Computed values

Within DFT-r2SCAN, CuK₂Se₄Ta (space group Fddd, no. 70) is found to have a mass density of 4.48 g/cm3, an energy relative to competing phases of -9 meV per atom and a cohesive energy (E_coh) of 4.07 eV atom⁻¹.
Within DFT-r2SCAN, ZrTi2O (space group P1) (no spin) is found to have a mass density of 5.59 g/cm3, a cohesive energy (E_coh) of 5.95 eV atom⁻¹ and an electronic density of states at the Fermi level N(EF) of 0.374 per eV per atom.
Within DFT-r2SCAN, O₄TiV₃ (space group Pm3̄m, no. 221) (spin polarization neglected) is found to have a mass density of 6.00 g/cm3, a cohesive energy (E_coh) of 5.63 eV atom⁻¹ and an electronic density of states at the Fermi level N(EF) of 0.871 per eV per atom.
AgNSc₃ (space group I4/mcm, no. 140) was studied in DFT-r2SCAN, where its mass density equals 4.97 g/cm3, its energy relative to competing phases equals -28 meV per atom, its cohesive energy (E_coh) equals 4.97 eV atom⁻¹ and its electronic density of states at the Fermi level N(EF) equals 0.80 per eV per atom.
Within DFT-r2SCAN, Ca₂Mn₃O₈ (space group C2/m, no. 12) is found to have a mass density of 4.16 g/cm3, an energy relative to competing phases of -43 meV per atom and a cohesive energy (E_coh) of 5.34 eV atom⁻¹.
Within DFT-r2SCAN, YGa3 (space group P63/mmc) is found to have a mass density of 6.45 g/cm3, an energy relative to competing phases of 8 meV per atom, a cohesive energy (E_coh) of 3.74 eV atom⁻¹ and an electronic density of states at the Fermi level N(EF) of 0.25 per eV per atom.
Within DFT-r2SCAN, As₇Ge₄InRb₂ (space group Cm, no. 8) is found to have a mass density of 4.54 g/cm3, an energy relative to competing phases of 36 meV per atom and a cohesive energy (E_coh) of 3.08 eV atom⁻¹.
AlMn₃Nb₂ (space group P6₃/mmc, no. 194) was studied in DFT-r2SCAN, where its mass density equals 7.07 g/cm3, its energy relative to competing phases equals -16 meV per atom, its cohesive energy (E_coh) equals 4.55 eV atom⁻¹ and its electronic density of states at the Fermi level N(EF) equals 0.57 per eV per atom.